Computed values

r2SCAN+rVV10 gives RbAuH (Cmmm) a mean Bader basin volume (Rb) of 26.8 Å³, a mean Bader basin volume (Au) of 34.9 Å³ and a mean Bader basin volume (H) of 9.0 Å³.
r2SCAN+rVV10 gives Zn2ICl3 (Pmm2) a mean Bader basin volume (Zn) of 13.3 Å³, a mean Bader basin volume (I) of 41.7 Å³ and a mean Bader basin volume (Cl) of 30.1 Å³.
r2SCAN+rVV10 predicts that ordered Hg0.5Cd0.5Se (R3m) has a mean Bader basin volume (Hg) of 27.2 Å³, a mean Bader basin volume (Cd) of 22.3 Å³ and a mean Bader basin volume (Se) of 32.6 Å³.
r²SCAN predicts that CrNi4Ru (C2/m) has a mean Bader basin volume (Cr) of 9.6 Å³, a mean Bader basin volume (Ni) of 11.0 Å³ and a mean Bader basin volume (Ru) of 14.4 Å³.